PBEsol run on a-SiO₂ (4.1 OH/nm²), band of the O-H stretch of hydrogen-bonded OH bonded to Si (the higher in wavenumber of 2 such; one mode per cell) at the reacting site after the step O-H* + Si(nPr)(OMe)3 → O-Si(OMe)3* + C3H8, cell area 1.5 nm² (remark: not checked against measurements; one small patch, and a learned potential made the glass; the product may have lower forms; rough, from few k-points) finished: infrared intensity (per cell, summed over both in-plane directions) = 570 km/mol